Computed values

In-Ga-Zn oxide (amorphous, 2:1:1 metal atomic ratio), Ga atom (bonded to 5 O at 1.89 to 2.00 Å), defect-free quenched configuration #3 / HSE06 on r²SCAN geometries (remark: such values missed their lab check; a learned potential made the glass; the sign means little, as η is near 1) / gallium-71 quadrupolar coupling C_Q: -12.8 MHz
low-density amorphous InGaZnO4 (5.24 g/cm³), Ga atom (bonded to 4 O; 3.70 Å from the defect) at interstitial H (charge +1; as a hydroxyl; nearest metals Zn at 2.6 Å, In at 2.6 Å, In at 2.7 Å, Zn at 2.9 Å and Zn at 3.1 Å) / LAK on r²SCAN geometries (remark: such values missed their lab check; a learned potential made the glass) / gallium-71 quadrupolar coupling C_Q: 19.3 MHz